First-principles data

An O atom (bonded to 2 Zn at 1.97 to 2.04 Å and 1 In at 2.05 Å; 2.8 Å from the defect's centre; 5.5 Å into the amorphous InGaZn4O7 from the interface) at an O vacancy (charge +2; 5.5 Å into the amorphous InGaZn4O7 from the interface) in a stack of amorphous HfO2 on an amorphous InGaZn4O7 substrate was studied in r2SCAN ΔSCF on HSE06 geometries (remark: atoms' shifts narrowly missed their lab check; one small model of the interface; includes a wider rearrangement of the stack), where its core-level O 1s binding-energy shift (relative to the same atom without the defect) equals 0.49 eV.

Within LAK on r2SCAN geometries, an O atom (bonded to 1 In and 3 Zn; 2.48 Å from the defect) at an O vacancy (charge 0; the missing O was bonded to 1 In and 3 Zn; nearest metals Zn at 1.6 Å, In at 1.6 Å, Zn at 2.2 Å, Zn at 2.8 Å and In at 3.3 Å) in a-InZnO (In:Zn = 1:2) (remark: such values missed their lab check; a learned potential made the glass; it may ionize in a larger cell) is found to have a quadrupole coupling C_Q of ¹⁷O of 2.58 MHz.

Substitutional Br solute on the Se site at the (0001) deformation fault (I2) in cadmium selenide (CdSe) [P6_3mc] (q = +1, with respect to the same defect in the bulk on the polar fault's low-energy side) was studied in r2SCAN (VASP) (remark: not checked against measurements; uncertain by about 0.01 eV from the potential step across the fault), where its site energy (0.4 Å from the fault's middle towards the anion face, in cubic stacking) equals 0.025 eV, its site energy (3.1 Å from the fault's middle towards the cation face, in cubic stacking) equals 0.050 eV, its site energy (4.0 Å from the fault's middle towards the anion face, in hexagonal stacking) equals 0.003 eV and its site energy (11.1 Å from the fault's middle towards the anion face, in hexagonal stacking) equals 0.000 eV.

Within PBEsol on HSE06 geometries, the Ge(Zr)–Vac(O) pair in monoclinic zirconium dioxide (charge -1, spin 1/2, on the O site with 3 Zr at a mean 2.09 Å, about C1 symmetry, nucleus: Ge with 2 O at 1.88 to 1.93 Å, part of the defect and with the most spin) is found to have a quadrupole coupling eQVzz/h of ⁷³Ge of -38.8 MHz and a net spin on the atom (in its Voronoi cell) of 0.406 electrons.

Within r2SCAN meta-GGA, an O vacancy with added H near the interface of Al2O3 on GaN(0001) (2.7 Å into the amorphous Al2O3 from interface 1, the Ga face, (0001), of GaN against Al2O3) (remark: one site in one model; one charge is only metastable; includes a wider rearrangement of the stack; the same calculation in HSE06 missed its lab check) is found to have a transition level above valence band of GaN (+1/-1) of 3.00 eV and a transition level above valence band of GaN (0/-1) of 2.48 eV.

C at the coincidence interface of Cu(111) with two sheets of 2H-MoS2 (one solute per 1.04 nm² of interface, lattice-matched at 19:12 surface cells with a 6.6° twist, mismatch strain of -0.2% and -0.2% taken up by MoS2) was studied in r2SCAN+rVV10 (remark: the same calculation in r2SCAN missed its lab check; an idealized interface, with no sites tried inside the MoS2), where its Rice-Wang change in the work of separation per solute atom (negative if embrittling) (solute on the Cu fracture surface) equals -0.10 eV and its change in the work of separation per area (solute on the Cu fracture surface) equals -0.02 J/m².

Co(Hf) in hafnium orthosilicate (HfSiO4) [I4_1/amd] (charge -2, spin 3/2, about Cs symmetry, nucleus: Si with 4 O at 1.60 to 1.63 Å, 3.49 Å from the atom with the most spin) was studied in r2SCAN on HSE06 geometries (remark: the isotropic part lacks core polarization), where its isotropic ²⁹Si hyperfine coupling a equals -3.42 MHz and its axial ²⁹Si hyperfine coupling b (A∥ = a + 2b) equals -0.55 MHz.

Within rev-vdW-DF2, an ordered monolayer of the carboxylic acid C5H10O2 (R-COOH → RCOO* + ½ H2, R = butyl) on pristine NiAl(110) (4.33 molecules/nm², 1 per cell) (remark: not checked against measurements) is found to have a reaction energy per molecule (from the uncoated surface and the gas, negative if favourable) of -1.79 eV, a reaction energy per area (from the uncoated surface and the gas, negative if favourable) of -7.7 eV/nm² and a work function of the uncoated surface of 4.97 eV.